Within SevenNet-l3i5+D3(BJ) (machine-learned potential), Zn3HgCdS5 (space group R3m) is found to have a formation energy of -0.67 eV per atom.
NbLi2PO6 (space group R3) (on the lattice of Li2NbAsO6) was studied in GGA-PBE, where its mean distance to the nearest neighbour equals 1.846 Å and its mean distance from the P site to its 6 nearest neighbours equals 1.760 Å.
Within PBE+U, VCdTlO4 (space group Cmcm) is found to have a lattice constant a of 5.969 Å, a lattice constant b of 9.836 Å and a lattice constant c of 7.648 Å.
Within PBE+U, Ni2Li2SeO6 (space group C2/m) is found to have a volume of 10.1 Å³ per atom.
Within MACE-MPA-0 (machine-learned potential), VNbTa2O10 (space group Pm) (remark: without LO-TO splitting) is found to have a highest zone-center phonon of 851 cm⁻¹.
Within PET-OMAD-S (machine-learned potential), WNbSe4 (space group Cmmm) is found to have a volume of 21.7 Å³ per atom.
Within GGA-PBE, In4N3As (space group Amm2) is found to have a density of states within about 0.2 eV of the Fermi level of 0.125 states/eV per atom.
Within SevenNet-l3i5 (machine-learned potential), L10 PtNi (space group P4/mmm) is found to have a volume of 13.4 Å³ per atom.